* Pca2₁ Hf₀.₅Zr₀.₅O₂ with 6.25% Lu on cation sites, compensated by vacancies on 1.56% of O sites, in-plane lattice fixed to the polar phase's (001) plane at -2% biaxial strain, most stable orientation of this phase, one Hf₁₅Zr₁₅Lu₂O₆₃ special quasirandom structure: r2SCAN+rVV10 mean q_B(Lu) 2.20 e, mean q_B(Hf) 2.73 e, mean q_B(Zr) 2.68 e, mean q_B(O) -1.36 e